Task: estimate the PBEsol result for HTT La2NiO4 (+1.5% [001] uniaxial strain) (remark: not the ground state).
Answer: theoretical band gap 0.00 eV
Experimentally, unstrained La2NiO4 (K2NiF4 type, I4/mmm) has a band gap of 4.0 eV.

Task: estimate the r2SCAN result for pyrochlore Y2V2O7 (+1.5% (111) biaxial strain).
Answer: net magnetic moment 0.18 μB/atom

Q: What does MACE-MPA-0 (machine-learned potential) give for Fe4CoAl5 in P4/mmm?
A: The formation energy is -0.39 eV/atom.

Q: What does optB88-vdW give for YRh2B2C in I4/mmm (at a pressure of 20 GPa) (remark: without LO-TO splitting)?
A: The highest zone-center phonon frequency is 1411 cm-1.